Formula & Symmetry & Case & Method & Remark & Result \\
\hline
iridium(IV) oxide (IrO$_2$) & - & ultrathin sheet & GGA-PBEsol & doubtful: it includes the strain energy of another functional's geometry & formation energy -0.6 eV per atom \\
GeCAs$_2$O & Cc, monoclinic & - & GGA-PBEsol & - & density 5.090 g/cm³; mean distance to the nearest neighbour 1.751 Å; lattice constant a 9.760 Å; lattice constant b 5.900 Å; lattice constant c 5.677 Å; β of the conventional cell 90.60 ° \\
hafnium(IV) chloride (HfCl$_4$) & P2/c, monoclinic & - & r²SCAN & - & electron effective mass 2.55 electron masses \\
stannic sulfide (SnS$_2$) & - & ultrathin sheet, 2L, θ = 180°, S aligned over a deeper S atom & DFT-LDA & - & electron affinity 5.5 eV \\